(110)-oriented Ga1 In1 Se2 surface [P4/mmm, No. 123], 5.7 Å thick layer by PBEsol+D3(BJ) => work function 4.45 eV
ScTaRuFe [P4mm], (110) surface, 8.7 Å film by RPBE => density of states within about 0.2 eV of the Fermi level 0.797 states/eV per atom, spin polarisation near the Fermi level -23.43 %, largest spin moment on one atom 0.910 μB
Ge1 Sb2 Se2 Te2 [R3m, No. 160] by LDA => shear modulus (Hill average) 30.35 GPa, Young's modulus (Hill average) 74.74 GPa, elastic constant C11 95.82 GPa, elastic constant C12 27.15 GPa, elastic constant C13 30.12 GPa
C1 Hf1 N1 Ti1 [Pm, No. 6], Cl incorporated on the C sublattice (ClC) (site 3 of 4), dopant: Cl, 25% by r²SCAN => lattice constant a 6.411 Å, lattice constant b 4.503 Å, lattice constant c 7.192 Å, mean distance from the doped site to its 6 nearest neighbours 2.414 Å, change in volume per atom 5.735 %